Calculated properties

crystal; symmetry; system; functional; remark; result
monoclinic MoB3; C2/m, #12; -; PBEsol; -; lowest optical phonon at the zone centre (negative if imaginary) 203.9 cm⁻¹
Ba2HfSe4; I4/mmm; +1% biaxial strain in the (001) plane; PET-OMAD-S+D3(BJ) (machine-learned potential); without LO-TO splitting; highest zone-center phonon 244 cm-1
orthorhombic Cu2PbTe3; Imm2, #44; at the lattice parameters of Cu2SnTe3; SevenNet-0 (machine-learned potential); without LO-TO splitting; highest zone-center phonon 199 cm-1
Ga2Se2S; Cm; -; r²SCAN+D4; doubtful; hole mass (harmonic mean over directions) 0.834 m_e